DFT results

With r2SCAN meta-GGA, we obtain for rhombohedral Ca1 Pt2 Zn1 [#166] an interband imaginary permittivity ε″ at 3 eV of 12 and an interband imaginary permittivity ε″ at 5 eV of 5.4.